{"compound": "MoSi2/CdSe (0001)", "method": "r2SCAN", "energy per unit interface area [J m-2]": 1.66}